Calculated properties

With HSE06 (relaxed in HSE06) + transition-state theory with r2SCAN prefactors, we obtain for interstitial H in amorphous In-Ga-Zn oxide (In:Ga:Zn = 1:4:1) (174-atom sample no. 5) (remark: a learned potential made the glass; the activation energy is too high, to judge by measurements) a log10 of the Arrhenius prefactor of the diffusivity in cm²/s for charge +1 between 100 and 400 °C of -0.9.